First-principles data

Compound; Space group; System; experiment; Method; Remark; Total (electronic + ionic) dielectric constant
Mg₃HgSe₄; P4̄3m; -; -; DFT (PBEsol); -; 9.8
AlSb; F-43m; -; static permittivity = 11 (zincblende); DFT (PBEsol); -; 13.2
ScYN2; R3m; -; -; DFT (PBEsol); -; 13.3
3C-gallium phosphide; -; -3% biaxial strain in the (111) plane; unstrained GaP (zincblende, F-43m): static permittivity = 11.1 (300 K); DFT (PBEsol); -; 12.2
yttrium tantalate; I4₁/amd; -; -; DFT (PBEsol); -; 12.3
YAlN₂; P3m1; -; -; DFT (LDA); -; 12.1
α-lithium gallate; R3̄m; -; LiGaO2 (Pna21): static permittivity = 8.5 (for longitudinal-wave transducer element); DFT (PBEsol); -; 15.9
KNbO₂; P6₃/mmc; -; -; DFT (PBEsol); -; 11.4
ZnSiN2; R-3m; -; -; DFT (PBEsol); -; 42.9
Sr2AsBr; R-3m; -; -; DFT (PBEsol); -; 13.1
MgZnSe₂; P3m1; -; -; DFT (PBEsol); -; 8.8
CaCP2; R-3m; -; -; DFT (PBEsol); doubtful; 17.7
ScInN₂; P4/mmm; -; -; DFT (PBEsol); doubtful; 62.6
Al₃P₂As; Imm2; -; -; DFT (PBEsol); -; 10.9
carbon; Fd3̄m; +1% biaxial strain in the (001) plane; unstrained C (diamond, Fd-3m): static permittivity = 5.7 (CVD); DFT (PBEsol); -; 5.9
GaAl₂P₂As; I4̄m2; -; -; DFT (PBEsol); -; 11.7
ScGa₂AlN₄; P4̄m2; -; -; DFT (PBEsol); -; 10.9
rock salt magnesium selenide; -; -; -; DFT (PBEsol); -; 17.5
alpha-gallium nitride; -; +1.6% biaxial strain in the (11-20) plane; unstrained GaN (P63mc): static permittivity = 10 (300 K); DFT (PBEsol); -; 10.8
HgZn₂S₃; I4̄m2; -; -; DFT (PBEsol); doubtful; 13.6
Na₂In₂Se₃S; Cm; -; -; DFT (PBEsol); doubtful; 16.8
Ta₃NbRu₄Sb₄; P4̄3m; -; -; DFT (PBEsol); doubtful; 32.7
cubic potassium antimonide; -; -; -; DFT (PBEsol); doubtful; 17.3
ScAlN₂; R3̄m; -; -; DFT (PBEsol); -; 31.3
B₃N₂P; I4̄m2; -; -; AM05; -; 9.8
Cs₄ICl₃; Im3̄m; -; -; DFT (PBEsol); -; 12.3
TiSi₂C₃; P3m1; -; -; DFT (PBEsol); doubtful; 16.9
BeMoO4; F-43m; -; -; DFT (PBEsol); -; 4.4
beryllium sulfate; I4̄; -; -; DFT (PBEsol); -; 4.4
BeHgS2; P-4m2; -; -; DFT (PBEsol); doubtful; 15.5
CdPbSe2; P-4m2; -; -; DFT (LDA); doubtful; 13.6
rock salt lithium iodide; -; -; static permittivity = 16.85; DFT (PBEsol); -; 13.7